First-principles data

When an O atom (neighbours In at 2.05 Å (which has 3 O), In at 2.05 Å (5 O), In at 2.08 Å (4 O); 4.12 Å from the defect) at an O vacancy holding one H (charge 0; as H on metal; the missing O was bonded to 2 In and 1 Zn; nearest metals In at 2.1 Å, Zn at 2.5 Å, In at 2.5 Å, Zn at 2.6 Å and Zn at 3.7 Å) in low-density amorphous InGaZnO4 (4.75 g/cm³) is calculated with r²SCAN (remark: not checked against measurements; a learned potential made the glass; this form is never the stable one in HSE06), the isotropic hyperfine interaction constant of the ¹⁷O nucleus is -57.7 MHz, the smallest-magnitude principal value of the ¹⁷O hyperfine tensor is -44.9 MHz, the intermediate-magnitude principal value of the ¹⁷O hyperfine tensor is -45.4 MHz and the principal ¹⁷O HFCC (largest in magnitude) is -83.0 MHz.